Formula, System, Theory, Remark, Segregation energy from a substitutional site in bulk Rh (negative if bound) [eV]
Ta solute at the Σ7(321)[-111] STGB of fcc Rh, "solute swapped for a Rh atom 1.4 Å from the plane of the boundary, one per 0.81 nm² of boundary area", r²SCAN, this method missed its lab check, 0.32